Computed values

Calculations on a Si dangling bond (Si₂Ge back-bonds) near the interface of SiO2 with Si0.75Ge0.25(110) strained to the Si lattice (0.8 Å into the Si0.75Ge0.25 from interface 2, total charge +1, reaction: Si-H → bare Si + H in a nearby bond) with r²SCAN (remark: one path at one site in one model; the products have a lower arrangement; the same calculation in HSE06 missed its lab check) yield an energy of the final state relative to the neutral passivated site alone and a hole at the valence-band edge of Si0.75Ge0.25 of 1.97 eV.